1. Rh1 Te1 Y1 (space group F4̄3m), free holes: r2SCAN + SOC (remark: The undoped crystal's own electrons and holes change the coefficient by 10 μV/K or more up to 10¹⁹ per cm³ at 900 K, and the second set's often at heavier doping and lower temperature too. Those values hang on the gap, and on giving electrons and holes the same relaxation time. r2SCAN usually makes a gap too narrow. HSE06 gives these bands a gap of 0.79 eV) thermopower at 600 K for a doping level of 1e+18 cm⁻³ 483 uV/K, thermopower at 600 K for a doping level of 1e+19 cm⁻³ 300 uV/K, thermopower at 600 K for a doping level of 1e+20 cm⁻³ 143 uV/K, thermopower at 600 K for a doping level of 1e+21 cm⁻³ 60 uV/K
2. PbTeO3 (space group P41), electrons: HSE06 + SOC thermopower at 600 K for a doping level of 1e+18 cm⁻³ -670 uV/K, thermopower at 600 K for a doping level of 1e+19 cm⁻³ -472 uV/K, thermopower at 600 K for a doping level of 1e+20 cm⁻³ -279 uV/K, thermopower at 600 K for a doping level of 1e+21 cm⁻³ -108 uV/K
3. Sr3ScIrO6 (space group R-3c), holes: r2SCAN + SOC (remark: The holes are so heavy that they may hop rather than move in bands, which the calculation assumes) thermopower at 600 K for a doping level of 1e+18 cm⁻³ 804 uV/K, thermopower at 600 K for a doping level of 1e+19 cm⁻³ 605 uV/K, thermopower at 600 K for a doping level of 1e+20 cm⁻³ 406 uV/K, thermopower at 600 K for a doping level of 1e+21 cm⁻³ 202 uV/K
4. cesium hexafluorohafnate (space group P3̄m1), negative charge carriers (e⁻): r2SCAN + SOC thermopower at 600 K for a doping level of 1e+18 cm⁻³ -668 uV/K, thermopower at 600 K for a doping level of 1e+19 cm⁻³ -470 uV/K, thermopower at 600 K for a doping level of 1e+20 cm⁻³ -282 uV/K, thermopower at 600 K for a doping level of 1e+21 cm⁻³ -136 uV/K
5. SZO (space group Cmcm), negative charge carriers (e⁻): HSE06 + SOC thermopower at 600 K for a doping level of 1e+18 cm⁻³ -572 uV/K, thermopower at 600 K for a doping level of 1e+19 cm⁻³ -376 uV/K, thermopower at 600 K for a doping level of 1e+20 cm⁻³ -196 uV/K, thermopower at 600 K for a doping level of 1e+21 cm⁻³ -91 uV/K
6. bismuth copper oxysulfide (space group P4/nmm), free holes: r2SCAN + SOC (remark: The undoped crystal's own electrons and holes change the coefficient by 10 μV/K or more up to 10¹⁹ per cm³ at 600 K and up to 10²⁰ at 900 K, and the second set's often at heavier doping and lower temperature too. Those values, of which some even have their sign reversed, hang on the gap, and on giving electrons and holes the same relaxation time. r2SCAN usually makes a gap too narrow. HSE06 gives these bands a gap of 0.97 eV) thermopower at 600 K for a doping level of 1e+18 cm⁻³ -124 uV/K, thermopower at 600 K for a doping level of 1e+19 cm⁻³ 336 uV/K, thermopower at 600 K for a doping level of 1e+20 cm⁻³ 356 uV/K, thermopower at 600 K for a doping level of 1e+21 cm⁻³ 173 uV/K
7. Mg4CdSe5 (space group P3m1), electrons: r2SCAN + SOC thermopower at 600 K for a doping level of 1e+18 cm⁻³ -384 uV/K, thermopower at 600 K for a doping level of 1e+19 cm⁻³ -188 uV/K, thermopower at 600 K for a doping level of 1e+20 cm⁻³ -37 uV/K
8. In3AsTe3 (space group Cm), electrons: HSE06 + SOC thermopower at 600 K for a doping level of 1e+18 cm⁻³ -267 uV/K, thermopower at 600 K for a doping level of 1e+19 cm⁻³ -121 uV/K
9. Ba1 Bi2 Mg2 (space group P3̄m1), free holes: r2SCAN + SOC (remark: The undoped crystal's own electrons and holes change the coefficient by 10 μV/K or more up to 10¹⁸ per cm³ at 600 K and up to 10¹⁹ at 900 K, and the second set's often at heavier doping and lower temperature too. Those values hang on the gap, and on giving electrons and holes the same relaxation time. r2SCAN usually makes a gap too narrow. HSE06 gives these bands a gap of 0.50 eV) thermopower at 600 K for a doping level of 1e+18 cm⁻³ 382 uV/K, thermopower at 600 K for a doping level of 1e+19 cm⁻³ 282 uV/K, thermopower at 600 K for a doping level of 1e+20 cm⁻³ 123 uV/K
10. MoSeS (space group P-3m1), holes: HSE06 + SOC thermopower at 600 K for a doping level of 1e+18 cm⁻³ 570 uV/K, thermopower at 600 K for a doping level of 1e+19 cm⁻³ 372 uV/K, thermopower at 600 K for a doping level of 1e+20 cm⁻³ 181 uV/K, thermopower at 600 K for a doping level of 1e+21 cm⁻³ 39 uV/K
11. Ag2 Te3 Zr1 (space group C2/m), negative charge carriers (e⁻): HSE06 + SOC thermopower at 600 K for a doping level of 1e+18 cm⁻³ -626 uV/K, thermopower at 600 K for a doping level of 1e+19 cm⁻³ -436 uV/K, thermopower at 600 K for a doping level of 1e+20 cm⁻³ -237 uV/K, thermopower at 600 K for a doping level of 1e+21 cm⁻³ -49 uV/K
12. As1 Ga4 P3 (space group P4̄3m), free holes: HSE06 + SOC thermopower at 600 K for a doping level of 1e+18 cm⁻³ 592 uV/K, thermopower at 600 K for a doping level of 1e+19 cm⁻³ 395 uV/K, thermopower at 600 K for a doping level of 1e+20 cm⁻³ 214 uV/K, thermopower at 600 K for a doping level of 1e+21 cm⁻³ 80 uV/K
13. η-Ta₂N₃, negative charge carriers (e⁻): r2SCAN + SOC (remark: The undoped crystal's own electrons and holes change the coefficient by 10 μV/K or more up to 10²¹ per cm³ at 300 K, up to 10²¹ at 600 K and up to 10²¹ at 900 K, and the second set's often at heavier doping and lower temperature too. Those values, of which some even have their sign reversed, hang on the overlap, and on giving electrons and holes the same relaxation time. r2SCAN can close a real gap. HSE06 gives these bands no gap) thermopower at 600 K for a doping level of 1e+18 cm⁻³ 11 uV/K, thermopower at 600 K for a doping level of 1e+19 cm⁻³ 11 uV/K, thermopower at 600 K for a doping level of 1e+20 cm⁻³ 11 uV/K, thermopower at 600 K for a doping level of 1e+21 cm⁻³ 12 uV/K
14. tin hypothiodiphosphate (space group Pc), negative charge carriers (e⁻): r2SCAN + SOC thermopower at 600 K for a doping level of 1e+18 cm⁻³ -619 uV/K, thermopower at 600 K for a doping level of 1e+19 cm⁻³ -421 uV/K, thermopower at 600 K for a doping level of 1e+20 cm⁻³ -226 uV/K, thermopower at 600 K for a doping level of 1e+21 cm⁻³ -66 uV/K
15. RbBiS2 (space group R-3m), electrons: HSE06 + SOC thermopower at 600 K for a doping level of 1e+18 cm⁻³ -486 uV/K, thermopower at 600 K for a doping level of 1e+19 cm⁻³ -292 uV/K, thermopower at 600 K for a doping level of 1e+20 cm⁻³ -126 uV/K
16. triclinic Ca₂P₂O₇·2H₂O, free holes: r2SCAN + SOC (remark: The holes are so heavy that they may hop rather than move in bands, which the calculation assumes) thermopower at 600 K for a doping level of 1e+18 cm⁻³ 803 uV/K, thermopower at 600 K for a doping level of 1e+19 cm⁻³ 605 uV/K, thermopower at 600 K for a doping level of 1e+20 cm⁻³ 406 uV/K, thermopower at 600 K for a doping level of 1e+21 cm⁻³ 207 uV/K